{"compound": "SrPb2SiCl2", "space_group": "C2/m", "method": "HISS", "remark": "doubtful: the cell and its end members may not have kept one structure", "mixing energy relative to Sr3SiCl2 and Pb3SiCl2 in the Immm structure [meV per atom]": -186.5}